GeSiO4 (space group No. 150), P321 configuration, 25% heteroatomic pairs
functional: MACE-MPA-0 (machine-learned potential)
energy relative to the ordered P63 structure: -7.514 meV/atom